Q: What does PBE give for stannite SnHgCu2Se4 (+1.5% shear strain between [100] and [001])?
A: The energy relative to the unstrained cell is 0.513 meV/atom and the shear stress is 0.426 GPa.